DFT results

| Crystal | Case | Theory | Remark | Binding energy offset of the hafnium 4f7/2 photoemission peak from the substrate's own peak [eV] |
|---|---|---|---|---|
| bare monoclinic-phase HfO2 (-111) substrate | surface Hf atom (bonded to 6 O, and to C of the adsorbate; 0.9 Å below the adsorbate-free surface's top heavy atom) beside intact adsorbed ZnEt2, areal coverage of 0.76 per square nanometer | HSE06 ΔSCF on r²SCAN+rVV10 geometries | its lab check passed, but had no case like this; less sure for a transition metal in a compound | 0.04 |